Computed values

When Ti(CH3)CpCl2 adsorbed on Al-terminated Al3Ti(110) is calculated with rev-vdW-DF2, the d$_{min}$(Ti_ads-Ti_surf) is 2.68 Å, the closest Ti(ads)–Al(surf) contact is 2.76 Å, the closest C(ads)–Al(surf) contact is 2.15 Å, the closest Cl(ads)–Al(surf) contact is 2.38 Å, the largest Ti-C bond length inside the adsorbate is 2.60 Å and the maximum C-C bond length within the adsorbate is 1.47 Å.